First-principles data

Crystal & Space group & Case & Theory & Remark & Density of states within about 0.4 eV of the Fermi energy [states/eV per atom] \\
\hline
Pt3Cu & C2/m & neutral N interstitial, 36-atom cell & r2SCAN+D3(BJ) & - & 0.876 \\
LaNi₃GaB & P3̄1m & neutral point defect V_La (next to 6 B, 2 La and 12 Ni), 36-atom cell & BEEF-vdW & - & 0.485 \\
HfZr₃Ti₄N₄ & Pm & neutral point defect Zrᵢ, 24-atom cell & HSEsol & doubtful: the average over energy may be far from the value at the Fermi level itself, and can even change the other way & 0.341 \\
Rh₅Ge₇ & I4mm & point defect Pb_Ge (site 1 of 3), 1 in 21 & r2SCAN+SOC & - & 0.388 \\
6R-TaS2 & R3m & Ni substituting for Ta (site 2 of 2), 1 in 8 & r2SCAN+D3(BJ) & - & 0.387 \\
Zr₄NbC₄ & I4/m & - & N12 & - & 0.417 \\
Ba₆PdAg₅ & C2/m & - & vdW-DF2 & - & 0.825 \\
Y10Sn3As3 & P-62m & neutral As-on-Sn antisite, 32-atom cell & SOGGA11 & - & 0.741 \\
HfAgZn₁₄ & Amm2 & neutral point defect V_Zn (next to 12 Zn), 32-atom cell & HSE12 & - & 0.245 \\
CuAl2-type Ta₂Ni & - & - & r2SCAN & - & 0.839 \\
Pd₅Cu₅B₂ & F4̄3m & neutral point defect V_Pd (14-fold site), 24-atom cell & BEEF-vdW & - & 0.320 \\
TiPtAl₅ & P4/mmm & - & vdW-DF-cx & - & 0.493 \\